Simulation summary

CrVO4-type thallium(III) phosphate by r²SCAN → electron mass parallel to the c-axis 0.32 mₑ, effective electron mass in the b direction 0.34 mₑ, electron effective mass along [100] 0.36 mₑ
Tl2(IO3)3 [P-1] by r²SCAN → hole effective mass at 6° from [1−10] 2.7 mₑ, hole effective mass at 17° from [110] 4.8 mₑ, hole effective mass at 17 degrees from the direction perpendicular to the ab plane 9.2 mₑ
CaSc5Se6 [C2/m] by r²SCAN → real permittivity ε′ at 633 nm -2.2, imaginary permittivity ε″ at 633 nm 2.1
MgRh2Zn3 [P2_1/m] by r²SCAN → single-crystal elastic constant C44 64.8 GPa, single-crystal elastic constant C55 22.3 GPa, single-crystal elastic constant C66 76.4 GPa, single-crystal elastic constant C15 1.2 GPa, single-crystal elastic constant C25 15.6 GPa, single-crystal elastic constant C35 -9.7 GPa
LaY3Ag4 [P4/mmm] by r²SCAN → ΔEf -0.3 eV per atom
Ba3In2GeSi [Imm2] by r²SCAN → calculated bandgap energy 0.0 eV
Na2PuSbSe4 [P2/m] by r2SCAN+rVV10 → zz component of the Sb electric-field-gradient tensor in its principal axis system 2.15 ×10²¹ V/m², asymmetry parameter η of the Sb EFG tensor 0.98, absolute value of eQV_zz/h at the antimony nucleus 28.2 MHz, highest Sb NQR frequency 7.49 MHz
NaLiLu2F8 [Cmcm] by r²SCAN → electron effective mass mn* (density of states) 0.59 mₑ, Nc at 300 K 1.1e+19 cm^-3, energy separation between the two lowest conduction bands 1.30 eV, hole effective mass mp* 37 mₑ, effective hole mass for density of states calculations 24 mₑ, effective density of states for holes at T = 300 K 3e+21 cm^-3